- Ca2CuGa6 in P-3m1: r2SCAN meta-GGA reflectance (450 nm) 62 %, reflectance (550 nm) 65 %, reflectance (633 nm) 69 %, reflectance (650 nm) 70 %
- Zr4Fe5Al in P4/mmm, No. 123: r2SCAN meta-GGA mean Bader charge (Zr) 1.22 e, mean Bader charge (Fe) -1.24 e, mean Bader charge (Al) 1.29 e
- Ba4CuRe2O12 in C2/m: r2SCAN+U formation energy -2.50 eV per atom
- NbMoTe4 in C2/m: r2SCAN+rVV10 volume 27.0 Å³ per atom
- Ca3Mg2Pd3 in P63/mcm, No. 193: r2SCAN meta-GGA states at the Fermi level per eV per atom of its element (Ca 3d) 0.39, states at the Fermi level per eV per atom of its element (Pd 4d) 0.10
- Ti2MnPd in P4/mmm, No. 123: r2SCAN meta-GGA nearest neighbours (Ti–Mn) 2.56 Å, nearest neighbours (Ti–Pd) 2.73 Å
- Ni2RhPdSi2 in P4mm: r2SCAN meta-GGA field gradient Vzz (Ni) 2.04 ×10²¹ V/m², field gradient's asymmetry (Ni) 0.37, quadrupole coupling size (Ni) 7.98 MHz, highest NQR line (Ni) 4.08 MHz, field gradient Vzz (Rh) -4.43 ×10²¹ V/m², field gradient's asymmetry (Rh) 0.00
- Sc11Ir4Al9 in Cmmm: r2SCAN meta-GGA absorption of a small sphere in water (400 to 700 nm) 16 μm²/μm³, absorption of a small sphere in water (700 to 1350 nm) 5.4 μm²/μm³
- CdSn2Br6 in R-3m, No. 166: r2SCAN+rVV10 volume 31.9 Å³ per atom
- LaCuAu4In2 in R-3m: r2SCAN meta-GGA interband ε2 (3 eV) 9.3, interband ε2 (5 eV) 6.1
- Ti8PdCu3 in P4/mmm, No. 123: r2SCAN meta-GGA formation energy -0.20 eV per atom
- HfCo3P2 in C2/m, No. 12: r2SCAN meta-GGA net spin moment (with spin-orbit coupling) 0.80 μB per formula unit